Task: estimate the GGA-PBE result for ordered Mo0.5W0.5Ru2Co (space group P-6m2, #187) (+1% (0001) biaxial strain).
Answer: strain normal to the (0001) plane -0.689 %

Q: What does PET-OMat-S (machine-learned potential) give for CuGaSTe (space group Pm, #6)?
A: The formation energy is -0.19 eV per atom.

Task: estimate the GLLB-SC result for w-BN (space group P6_3mc, #186) (+2.4% axial strain along [1-100] at fixed cross-section).
Answer: mean electron effective mass 0.43 electron masses

Task: estimate the SevenNet-0 (machine-learned potential) result for CdFeSe2 (space group Cm, #8) (shear strain of +1.5% between the [001] and [010] directions) (remark: doubtful).
Answer: energy relative to the unstrained cell 0.152 meV/atom and shear stress 0.140 GPa